| formula | case | method | remark | result |
|---|---|---|---|---|
| few-layer WS$_{2}$ (N = 3) with AbA CaC AcA stacking order | atomic planes listed from the bottom, A/B/C for anions and a/b/c for cations | rev-vdW-DF2 | not checked against measurements | in-plane lattice constant held at the single-layer value 3.170 Å; per-interface interlayer cohesive energy 22.60 meV Å⁻²; electrostatic potential difference (vacuum above minus vacuum below) 61.1 mV; out-of-plane polarization P_2D (positive upward) 0.541 pC/m |
| WSe$_{2}$ (6 layers, stacked AbA BcB CaC AbA BcB CaC) | atomic planes listed from the bottom, A/B/C for anions and a/b/c for cations | DFT (LDA) | not checked against measurements | in-plane lattice constant held at the single-layer value 3.252 Å; electrostatic potential difference (vacuum above minus vacuum below) -330.4 mV; out-of-plane polarization P_2D (positive upward) -2.925 pC/m |